At the GGA-PBEsol level, the sulfur–vacancy pair moving on the nitrogen sublattice in wurtzite gallium mononitride (path: the lowest for long-range travel within one plane, charge +2) (remark: the pair may not be bound; a rival form or path lies close; not checked against measurements) shows a lowest eigenvalue of the saddle-point elastic dipole tensor relative to the orientation-averaged ground state (positive for lattice expansion) of -3.6 eV, a middle eigenvalue of ΔP = P_saddle − ⟨P_ground state⟩, with ⟨ ⟩ the average over orientations (positive for lattice expansion) of 0.2 eV and a largest principal value of the saddle-point elastic dipole tensor relative to the orientationally averaged ground-state dipole tensor (positive for lattice expansion) of 12.6 eV.
At the r²SCAN level, H_i migration in 2H-aluminium nitride (path: the lowest for long-range travel within one plane, charge +1) (remark: a rival form or path lies close; not checked against measurements) shows a lowest eigenvalue of the saddle-point elastic dipole tensor relative to the orientation-averaged ground state (positive for lattice expansion) of -11.6 eV, a middle eigenvalue of ΔP = P_saddle − ⟨P_ground state⟩, with ⟨ ⟩ the average over orientations (positive for lattice expansion) of -2.6 eV and a largest principal value of the saddle-point elastic dipole tensor relative to the orientationally averaged ground-state dipole tensor (positive for lattice expansion) of -1.2 eV.
According to HSE, K_i migration in 4H-carborundum (path: the lowest for long-range travel within one plane, charge +1) (remark: depends on the cell's size; not checked against measurements) has a lowest eigenvalue of the saddle-point elastic dipole tensor relative to the orientation-averaged ground state (positive for lattice expansion) of -5.1 eV, a middle eigenvalue of ΔP = P_saddle − ⟨P_ground state⟩, with ⟨ ⟩ the average over orientations (positive for lattice expansion) of -4.2 eV and a largest principal value of the saddle-point elastic dipole tensor relative to the orientationally averaged ground-state dipole tensor (positive for lattice expansion) of 10.9 eV.
At the GGA-PBEsol level, Li_i migration in ferroelectric orthorhombic hafnium(IV) oxide (path: the lowest for long-range travel along one line, charge +1) (remark: not checked against measurements) shows a lowest eigenvalue of the saddle-point elastic dipole tensor relative to the orientation-averaged ground state (positive for lattice expansion) of -6.2 eV, a middle eigenvalue of ΔP = P_saddle − ⟨P_ground state⟩, with ⟨ ⟩ the average over orientations (positive for lattice expansion) of 1.1 eV and a largest principal value of the saddle-point elastic dipole tensor relative to the orientationally averaged ground-state dipole tensor (positive for lattice expansion) of 5.5 eV.